At the r²SCAN+rVV10//rev-vdW-DF2 level, the reaction 4 Zn(C2H5)2(g) + MoCl4(g) → Mo(s) + 4 Zn(C2H5)Cl(g) + 4 C2H4(g) + 2 H2(g) (remark: this method missed its lab check, putting depositions too far uphill) shows a reaction energy without zero-point or thermal corrections of 0.56 eV, a ΔG at 200 °C with each gas at 1 bar of -3.14 eV, a ΔG at 300 °C with each gas at 1 bar of -3.79 eV and a ΔG at 400 °C with each gas at 1 bar of -4.44 eV.